[MACE-MPA-0+D3(BJ) (machine-learned potential)] BiSbTe3, sheet (remark: without LO-TO splitting): highest zone-center phonon = 182 cm⁻¹
[GGA-PBE] ZrTi3Si4 [Pm], -3% uniaxial strain along [010]: lattice constant a = 5.122 Å, lattice constant b = 3.578 Å, lattice constant c = 6.771 Å, density = 4.645 g/cm³, mean distance to the nearest neighbour = 2.497 Å, shortest distance from Ti to its first shell of neighbours = 2.552 Å
[GGA-PBE] rock salt InN, +0.8% uniaxial strain along [001]: lowest optical phonon at the zone centre (negative if imaginary) = 218.6 cm⁻¹
[GGA-PBE] NbZrTaO6 [P3m1]: density = 7.934 g/cm³, mean distance to the nearest neighbour = 2.121 Å, lattice constant a = 3.586 Å, lattice constant c = 8.663 Å, mean distance from the Ta site to its 8 nearest neighbours = 2.138 Å